Relaxed structures from a DFT study of In on As's site near the interface of HfO2 on In-terminated InAs(001)

They can include metastable forms and reference structures, such as a clean host or a free molecule. Learned potentials proposed many of the starting structures, and made any amorphous part.

A periodic cell (As39H2Hf42In49O95, charge -2), relaxed in HSE06:
227
Lattice="12.2171 0 0 0 12.2171 0 -0.5656 0.4822 28.2393" pbc="T T T"
O 0.956 0.736 0.041
In 12.122 2.737 0.29
In 5.912 3.281 0.269
In 8.607 6.875 0.418
In 9.319 11.922 0.436
In 2.873 0.064 0.816
In 2.77 6.543 0.757
As 10.658 7.964 1.603
As 1.23 4.643 1.687
As 7.392 4.9 1.748
As 7.365 10.812 1.723
As 10.402 1.616 1.845
As 4.563 1.678 1.947
As 4.534 8.037 1.864
As 1.288 10.668 2.07
In 11.922 6.225 3.192
In 9.01 9.318 3.22
In 2.876 3.252 3.258
In 8.887 3.28 3.317
In 5.995 0.087 3.42
In 11.996 0.133 3.412
In 5.902 6.347 3.403
In 2.906 9.26 3.541
As 1.368 1.706 4.82
As 10.492 4.749 4.804
As 4.313 4.779 4.814
As 1.268 7.669 4.842
As 7.513 7.869 4.819
As 7.451 1.679 4.865
As 10.44 10.824 4.876
As 4.432 10.854 4.97
In 5.878 3.248 6.348
In 12.031 3.21 6.349
In 2.843 0.177 6.416
In 8.97 0.165 6.421
In 2.82 6.246 6.429
In 8.949 6.268 6.367
In 5.965 9.296 6.443
In 12.022 9.286 6.363
As 10.591 1.617 7.905
As 4.335 1.714 7.906
As 4.338 7.819 7.925
As 10.513 7.788 7.894
As 1.358 10.792 7.876
As 1.278 4.746 7.963
In 7.387 4.776 7.955
As 7.477 10.833 7.983
In 9.05 3.215 9.331
In 5.874 0.179 9.402
In -0.164 12.268 9.4
In 2.843 3.241 9.47
In 5.83 6.3 9.498
In 11.985 6.31 9.504
In 8.994 9.233 9.492
In 2.865 9.32 9.46
As 7.494 1.68 10.835
As 1.277 1.66 10.919
As 10.452 4.769 11.01
As 10.638 10.687 10.994
As 4.432 10.813 10.98
As 4.254 4.844 11.066
As 1.335 7.83 11.057
As 7.384 7.805 11.078
In 8.942 12.233 12.207
In 6 3.304 12.272
In 11.966 3.204 12.415
In 2.834 12.352 12.373
In 8.926 6.278 12.578
In 5.962 9.359 12.628
In 2.756 6.32 12.676
In -0.027 9.338 12.756
As 4.497 1.688 13.66
As 10.236 1.678 13.729
As 7.699 10.83 13.988
As 1.233 4.602 14.082
As 7.34 4.683 14.113
As 10.55 7.673 14.184
As 4.289 7.952 14.188
As 1.514 11.049 14.233
In 5.973 12.387 15.134
In 3.091 3.165 15.227
In 11.828 0.417 15.291
In 8.54 2.731 15.474
In 11.495 5.562 15.513
In 5.597 6.083 15.471
In 9.367 9.498 15.659
In 3.235 9.722 15.934
O 11.062 10.802 16.046
O 10.077 4.138 16.133
O 3.934 4.896 16.069
O 5.136 10.838 16.238
O 6.672 1.711 16.457
O 2.714 1.728 16.614
O -0.161 1.971 16.802
H 8.312 9.302 17.012
O 9.399 1.722 17.195
O 1.574 9.277 17.312
O 5.627 6.338 17.639
O 10.938 8.348 17.623
O 11.779 5.378 17.699
O 8.442 6.542 17.663
Hf -0.275 10.112 17.73
Hf 10.706 3.225 17.821
O 4.125 9.07 17.813
Hf 1.449 1.693 18.027
Hf 3.87 5.308 18.062
Hf 5.67 10.378 18.18
Hf 5.84 1.832 18.28
O 4.697 3.379 18.324
O 0.796 11.948 18.314
O 2.28 3.939 18.549
Hf 10.245 6.724 18.509
O 7.533 11.399 18.524
O 4.912 12.303 18.503
O 10.123 10.915 18.617
O 2.294 6.555 18.689
Hf 9.074 0.506 18.797
Hf 7.082 6.815 18.989
O 6.899 8.891 18.999
Hf 2.573 8.694 19.077
O 0.108 3.096 19.203
O 9.745 4.587 19.151
O 7.552 2.033 19.276
Hf 0.769 5.168 19.431
O 10.028 2.123 19.647
O 2.609 1.324 19.676
O 0.466 9.62 19.676
Hf 8.64 9.967 19.709
O 2.898 10.606 19.762
O 9.015 7.791 19.861
O 4.353 5.145 20.041
O 11.752 6.858 19.989
O 7.235 5.085 20.076
Hf 3.479 3.241 20.221
O 4.326 7.936 20.187
O 5.332 10.474 20.243
Hf 8.465 3.512 20.32
O 5.049 1.907 20.428
Hf 1.211 11.499 20.403
Hf 4.229 12.145 20.461
O 11.732 12.534 20.595
O 8.999 11.85 20.736
O 2.137 4.912 20.981
Hf 11.527 2.39 21.106
O 1.829 7.869 21.105
O 10.215 9.542 21.234
Hf -0.067 8.427 21.266
O -0.295 4.543 21.395
Hf 3.453 6.526 21.405
O 6.872 7.317 21.468
Hf 5.61 8.919 21.49
O 7.666 9.775 21.689
O 1.207 2.529 21.843
O 2.632 12.189 21.818
O 5.795 12.36 21.904
O 6.961 3.305 22.025
O 9.715 3.258 21.98
O 8.871 5.869 22.041
Hf 8.866 7.97 22.008
Hf 10.561 11.521 22.084
O 0.385 10.45 22.166
O 3.718 2.922 22.265
Hf 6.895 5.32 22.327
O 4.989 5.624 22.499
Hf 5.498 1.974 22.593
O 10.848 7.461 22.649
O 11.145 1.184 22.702
Hf 10.55 5.105 22.809
O 4.226 8.066 22.772
Hf 1.407 4.478 22.873
Hf 2.314 1.468 23.227
O 5.575 10.115 23.225
Hf 7.138 11.421 23.167
O 2.718 5.902 23.293
O 9.022 12.256 23.418
O 0.072 5.635 23.828
Hf 9.827 1.948 24.002
O 8.596 8.074 23.967
O 10.834 10.634 24.047
O 4.086 1.066 24.074
O 6.695 1.076 24.077
O 11.068 3.525 24.129
O 0.999 0.427 24.332
O 1.871 3.18 24.308
O 6.843 5.364 24.333
Hf 4.519 6.164 24.409
Hf 0.712 10.6 24.383
Hf 4.256 9.264 24.554
O 9.82 5.756 24.668
O 0.371 8.593 24.696
O 2.737 10.593 24.697
Hf 10.58 7.835 24.799
O 8.364 3.036 24.874
O 7.739 10.543 24.964
O 5.749 7.83 25.057
O 3.177 7.663 25.245
O 4.119 4.553 25.378
O 10.646 0.95 25.524
Hf 11.563 4.816 25.721
Hf 7.472 8.583 25.727
Hf 9.601 11.212 25.656
Hf 6.994 1.834 25.947
Hf 8.248 4.877 25.89
O 9.685 9.139 26.031
Hf 3.895 12.256 25.998
Hf 1.339 7.374 26.101
O 5.019 10.43 26.06
O 1.358 5.343 26.183
O 11.522 6.827 26.24
Hf 0.362 1.008 26.296
Hf 2.544 3.685 26.277
O 0.235 11.117 26.324
O 2.428 1.473 26.415
O 8.233 0.513 26.625
O 0.244 3.125 26.573
O 8.086 6.761 26.612
O 5.285 1.232 26.67
O 9.998 4.36 26.935
O 6.895 3.642 26.967
H 2.888 6.728 27.394
O 1.004 8.456 27.735
O 6.913 8.886 27.654
O 10.093 11.189 27.657
O 3.477 11.511 27.846
O 3.422 4.068 27.949
In -0.407 10.019 28.201
In 5.17 10.108 28.217

A periodic cell (As39H2Hf42In49O95, charge +4), relaxed in HSE06:
227
Lattice="12.2171 0 0 0 12.2171 0 -0.5656 0.4822 28.2393" pbc="T T T"
O 0.824 0.758 0.034
In 5.864 3.229 0.075
In 11.971 2.752 0.178
In 8.627 6.902 0.374
In 9.32 11.881 0.431
In 2.874 0.184 0.619
In 2.762 6.547 0.742
As 7.351 4.88 1.617
As 10.673 7.95 1.607
As 1.206 4.634 1.664
As 7.373 10.754 1.781
As 10.367 1.61 1.853
As 4.603 1.685 1.904
As 4.522 8.063 1.865
As 1.345 10.753 1.982
In 2.846 3.182 3.13
In 8.809 3.305 3.15
In 11.926 6.208 3.15
In 5.898 6.316 3.222
In 9.09 9.325 3.19
In 12.013 0.136 3.323
In 5.973 0.07 3.378
In 2.875 9.305 3.464
As 1.365 1.705 4.797
As 7.503 1.69 4.833
As 10.467 4.646 4.752
As 4.325 4.824 4.828
As 1.254 7.696 4.797
As 7.428 7.814 4.861
As 10.46 10.847 4.87
As 4.408 10.858 4.951
In 5.551 2.83 6.054
In 9.364 6.535 6.09
In 12.072 3.214 6.321
In 12.037 9.307 6.319
In 8.959 0.133 6.408
In 2.809 0.16 6.372
In 2.698 6.253 6.41
In 5.962 9.417 6.449
In 6.336 5.815 6.842
As 10.574 1.643 7.84
As 4.351 7.803 7.877
As 1.344 10.794 7.872
As 4.265 1.69 7.978
As 1.241 4.751 7.965
As 10.538 7.839 7.969
As 7.483 10.862 8
In -0.184 12.275 9.424
In 5.85 12.36 9.415
In 2.754 3.257 9.494
In 12.025 6.32 9.535
In 8.993 9.311 9.523
In 2.802 9.368 9.543
In 9.301 2.978 9.641
In 5.539 6.608 9.9
As 7.375 1.762 10.811
As 1.243 1.665 10.931
As 10.411 4.856 11.017
As 10.617 10.729 11.015
As 4.411 10.827 10.994
As 4.199 4.786 11.109
As 1.31 7.845 11.089
As 7.451 7.835 11.105
In 8.874 12.266 12.221
In 5.982 3.345 12.403
In 2.801 12.369 12.422
In 11.922 3.19 12.454
In 8.876 6.269 12.718
In 5.947 9.42 12.693
In 2.719 6.365 12.767
In -0.038 9.391 12.827
As 4.491 1.675 13.68
As 10.189 1.685 13.735
As 7.743 10.799 13.995
As 1.236 4.572 14.066
As 7.327 4.698 14.194
As 10.595 7.637 14.178
As 4.283 7.98 14.194
As 1.489 11.083 14.266
In 6.003 12.361 15.138
In 11.767 0.434 15.348
In 3.122 3.173 15.277
In 8.527 2.708 15.543
In 11.519 5.527 15.546
In 5.579 6.132 15.523
In 9.543 9.279 15.927
In 3.231 9.749 15.986
O 11.103 10.775 16.047
O 10.076 4.124 16.125
O 3.911 4.936 16.057
O 5.128 10.832 16.219
O 6.695 1.716 16.424
O 2.724 1.714 16.607
O -0.138 1.987 16.784
H 8.075 9.349 16.805
O 9.446 1.689 17.187
O 1.582 9.273 17.316
O 10.864 8.368 17.544
O 5.629 6.347 17.643
O 8.446 6.564 17.65
O 11.789 5.375 17.686
Hf 10.719 3.225 17.841
O 4.14 9.063 17.814
Hf -0.223 10.156 17.771
Hf 1.465 1.702 18.034
Hf 3.873 5.311 18.086
Hf 5.693 10.375 18.182
Hf 5.851 1.837 18.281
O 4.702 3.379 18.296
O 0.793 11.948 18.295
Hf 10.239 6.707 18.52
O 7.547 11.401 18.524
O 4.932 12.303 18.489
O 2.291 3.932 18.555
O 10.118 10.885 18.606
O 2.299 6.55 18.698
Hf 9.088 0.497 18.81
Hf 7.092 6.823 18.998
O 6.928 8.896 18.989
O 9.756 4.606 19.142
Hf 2.597 8.685 19.103
O 0.122 3.093 19.197
O 7.575 2.044 19.252
Hf 0.786 5.171 19.448
O 10.04 2.138 19.64
O 2.611 1.308 19.681
O 0.478 9.619 19.686
Hf 8.641 9.971 19.738
O 2.906 10.61 19.755
O 9.028 7.782 19.866
O 11.764 6.874 19.966
O 4.367 5.136 20.052
O 7.25 5.089 20.079
Hf 3.492 3.234 20.227
O 4.334 7.927 20.192
O 5.347 10.467 20.234
Hf 8.476 3.511 20.322
O 5.07 1.911 20.407
Hf 1.235 11.505 20.431
Hf 4.249 12.141 20.45
O 11.741 12.528 20.577
O 9.01 11.853 20.742
O 2.151 4.912 20.996
Hf 11.548 2.378 21.106
O 1.841 7.861 21.113
O 10.227 9.537 21.244
Hf -0.055 8.418 21.273
O -0.282 4.545 21.388
Hf 3.466 6.521 21.43
O 6.88 7.315 21.461
Hf 5.616 8.918 21.497
O 7.676 9.77 21.699
O 1.226 2.532 21.848
O 2.66 12.179 21.829
O 5.807 12.364 21.9
O 9.735 3.241 21.987
O 6.985 3.301 22.018
Hf 8.879 7.959 22.011
O 8.881 5.862 22.051
Hf 10.575 11.515 22.087
O 0.408 10.461 22.175
O 3.741 2.901 22.267
Hf 6.901 5.321 22.311
O 5 5.622 22.533
Hf 5.528 1.977 22.587
O 11.185 1.168 22.707
O 10.859 7.452 22.653
Hf 10.57 5.105 22.803
O 4.228 8.072 22.781
Hf 1.422 4.469 22.884
Hf 7.153 11.415 23.147
Hf 2.34 1.465 23.215
O 5.587 10.118 23.223
O 2.736 5.885 23.327
O 9.038 12.255 23.421
O 0.091 5.642 23.828
Hf 9.838 1.96 23.962
O 8.608 8.066 23.976
O 4.092 1.073 24.117
O 6.704 1.072 24.083
O 11.097 3.525 24.126
O 10.853 10.63 24.053
O 1.915 3.17 24.331
O 6.88 5.354 24.339
O 1.035 0.446 24.363
Hf 4.522 6.165 24.442
Hf 0.739 10.611 24.365
Hf 4.266 9.272 24.544
O 9.84 5.747 24.684
O 0.388 8.61 24.701
O 2.753 10.602 24.722
Hf 10.596 7.847 24.798
O 8.396 3.026 24.902
O 7.755 10.543 24.954
O 5.757 7.836 25.062
O 3.194 7.673 25.268
O 10.623 0.957 25.523
O 4.147 4.587 25.495
Hf 9.605 11.207 25.636
Hf 11.594 4.834 25.704
Hf 7.485 8.593 25.697
Hf 8.253 4.893 25.843
Hf 7.017 1.824 25.938
O 9.695 9.143 26.039
O 5.058 10.47 26.04
Hf 3.933 12.276 25.987
Hf 1.35 7.399 26.089
O 1.379 5.371 26.186
O 11.537 6.841 26.242
Hf 0.321 1.022 26.27
Hf 2.523 3.697 26.288
O 0.245 11.134 26.324
O 2.424 1.426 26.569
O 0.287 3.147 26.56
O 8.097 6.766 26.614
O 8.21 0.482 26.669
O 5.276 1.324 26.701
O 6.916 3.65 26.954
O 10.059 4.339 26.978
H 2.93 6.722 27.418
O 6.923 8.912 27.661
O 10.098 11.165 27.672
O 1.01 8.459 27.76
O 3.559 11.505 27.877
O 3.322 4.029 28.035
In -0.359 10.065 28.135
In 5.192 10.114 28.165

A periodic cell (As39H2Hf42In49O95, charge +2), relaxed in HSE06:
227
Lattice="12.2171 0 0 0 12.2171 0 -0.5656 0.4822 28.2393" pbc="T T T"
O 0.842 0.758 0.039
In 11.986 2.769 0.211
In 5.898 3.29 0.195
In 8.614 6.896 0.399
In 9.292 11.876 0.453
In 2.862 0.15 0.672
In 2.753 6.535 0.757
As 10.653 7.977 1.614
As 1.186 4.631 1.675
As 7.377 4.906 1.71
As 10.341 1.623 1.848
As 7.357 10.763 1.804
As 4.569 1.688 1.904
As 4.548 8.014 1.871
As 1.326 10.729 2.011
In 2.86 3.229 3.178
In 11.908 6.233 3.159
In 11.984 0.145 3.321
In 8.83 3.301 3.27
In 9.018 9.263 3.258
In 5.964 0.112 3.405
In 5.906 6.313 3.37
In 2.907 9.283 3.46
As 1.354 1.698 4.771
As 10.463 4.739 4.805
As 4.29 4.763 4.8
As 1.27 7.693 4.793
As 10.43 10.86 4.848
As 7.398 1.751 4.912
As 7.523 7.756 4.907
As 4.436 10.832 4.95
In 2.789 0.126 6.321
In 12.072 3.241 6.276
In 12.048 9.336 6.264
In 8.919 0.164 6.369
In 5.584 3.072 6.355
In 2.764 6.223 6.361
In 9.214 6.387 6.442
In 6.015 9.325 6.399
In 7.316 4.759 7.691
As 10.582 1.65 7.807
As 4.371 7.784 7.827
As 1.26 4.76 7.943
As 1.347 10.784 7.851
As 4.185 1.606 7.955
As 10.63 7.91 7.953
As 7.477 10.851 7.973
In -0.172 12.277 9.395
In 5.841 12.361 9.372
In 2.756 3.231 9.455
In -0.151 6.361 9.503
In 2.87 9.324 9.451
In 9.019 9.312 9.478
In 9.339 3.066 9.572
In 5.544 6.582 9.787
As 7.394 1.809 10.735
As 1.236 1.667 10.928
As 10.465 4.887 11.017
As 7.447 7.814 11.049
As 4.412 10.822 10.968
As 10.616 10.75 10.999
As 4.207 4.79 11.071
As 1.349 7.875 11.073
In 8.88 12.305 12.173
In 11.935 3.195 12.446
In 5.987 3.348 12.358
In 2.813 12.364 12.389
In 5.95 9.415 12.637
In 8.879 6.279 12.677
In 2.739 6.376 12.729
In -0.028 9.403 12.782
As 4.499 1.68 13.658
As 10.187 1.699 13.726
As 7.745 10.816 13.942
As 1.247 4.59 14.056
As 7.326 4.703 14.168
As 10.598 7.65 14.153
As 4.301 7.984 14.181
As 1.498 11.088 14.249
In 6.007 12.361 15.115
In 11.78 0.439 15.321
In 3.124 3.174 15.252
In 8.521 2.723 15.523
In 11.519 5.541 15.528
In 5.585 6.132 15.511
In 9.539 9.297 15.883
In 3.231 9.75 15.966
O 11.1 10.79 16.039
O 10.077 4.138 16.115
O 3.92 4.93 16.052
O 5.133 10.84 16.213
O 6.686 1.712 16.42
O 2.713 1.727 16.597
O -0.149 1.987 16.78
H 8.084 9.375 16.786
O 9.428 1.711 17.181
O 1.575 9.279 17.309
O 10.856 8.379 17.534
O 5.624 6.352 17.64
O 8.438 6.572 17.647
O 11.784 5.388 17.679
Hf 10.711 3.236 17.828
O 4.132 9.075 17.805
Hf -0.232 10.164 17.759
Hf 1.457 1.711 18.025
Hf 3.869 5.311 18.075
Hf 5.685 10.384 18.175
Hf 5.845 1.836 18.272
O 4.699 3.379 18.293
O 0.788 11.954 18.292
O 2.283 3.937 18.546
Hf 10.234 6.721 18.51
O 7.537 11.414 18.518
O 4.918 12.306 18.488
O 10.11 10.893 18.594
O 2.297 6.556 18.688
Hf 9.082 0.507 18.8
Hf 7.085 6.832 18.997
O 6.925 8.907 18.976
O 9.748 4.612 19.132
Hf 2.588 8.693 19.092
O 7.565 2.049 19.249
O 0.113 3.104 19.188
Hf 0.777 5.178 19.439
O 10.033 2.144 19.633
O 2.607 1.318 19.67
O 0.467 9.626 19.678
Hf 8.634 9.981 19.734
O 2.897 10.614 19.753
O 9.022 7.793 19.86
O 4.36 5.139 20.041
O 11.757 6.882 19.958
O 7.244 5.096 20.071
Hf 3.484 3.237 20.223
O 4.331 7.937 20.183
O 5.34 10.473 20.231
Hf 8.466 3.52 20.315
O 5.061 1.912 20.407
Hf 1.224 11.508 20.427
Hf 4.24 12.147 20.451
O 11.737 12.538 20.575
O 9.011 11.863 20.725
O 2.143 4.917 20.983
Hf 11.537 2.389 21.102
O 1.834 7.87 21.1
O 10.219 9.547 21.237
Hf -0.063 8.429 21.271
O -0.291 4.553 21.381
Hf 3.46 6.527 21.416
O 6.874 7.325 21.455
Hf 5.61 8.926 21.498
O 7.668 9.782 21.695
O 1.217 2.537 21.839
O 2.647 12.188 21.821
O 5.794 12.367 21.905
O 6.971 3.307 22.014
O 9.723 3.255 21.976
O 8.874 5.873 22.043
Hf 8.87 7.971 22.012
Hf 10.565 11.525 22.087
O 0.395 10.462 22.168
O 3.73 2.912 22.261
Hf 6.899 5.324 22.32
O 4.996 5.631 22.515
Hf 5.512 1.98 22.594
O 10.853 7.462 22.648
O 11.168 1.181 22.7
Hf 10.558 5.11 22.802
O 4.22 8.075 22.772
Hf 1.415 4.476 22.876
Hf 2.323 1.47 23.222
O 5.577 10.119 23.227
Hf 7.137 11.426 23.174
O 2.726 5.897 23.303
O 9.022 12.267 23.399
O 0.08 5.641 23.822
Hf 9.825 1.959 23.974
O 8.599 8.075 23.972
O 10.838 10.645 24.049
O 4.08 1.074 24.102
O 6.694 1.08 24.087
O 11.08 3.528 24.12
O 1.892 3.177 24.32
O 6.871 5.356 24.335
O 1.021 0.443 24.358
Hf 4.512 6.166 24.425
Hf 0.717 10.612 24.383
Hf 4.256 9.268 24.552
O 9.829 5.753 24.677
O 0.374 8.608 24.703
O 2.739 10.597 24.715
Hf 10.586 7.844 24.802
O 8.38 3.029 24.896
O 7.749 10.549 24.966
O 5.752 7.833 25.057
O 3.182 7.667 25.256
O 4.13 4.565 25.425
O 10.621 0.958 25.52
Hf 11.586 4.828 25.703
Hf 7.473 8.591 25.715
Hf 9.603 11.213 25.661
Hf 8.248 4.886 25.866
Hf 7.001 1.83 25.957
O 9.69 9.143 26.038
Hf 3.908 12.258 25.993
Hf 1.342 7.393 26.102
O 5.037 10.447 26.051
O 1.373 5.362 26.175
O 11.53 6.834 26.241
Hf 0.325 1.028 26.287
Hf 2.535 3.694 26.289
O 0.22 11.132 26.326
O 2.418 1.444 26.531
O 0.268 3.144 26.563
O 8.086 6.765 26.618
O 8.214 0.494 26.665
O 5.279 1.261 26.685
O 6.902 3.651 26.968
O 10.037 4.345 26.96
H 2.895 6.733 27.409
O 6.917 8.91 27.661
O 10.085 11.175 27.678
O 1.001 8.46 27.758
O 3.515 11.493 27.863
O 3.38 4.077 27.989
In -0.386 10.047 28.171
In 5.178 10.116 28.201
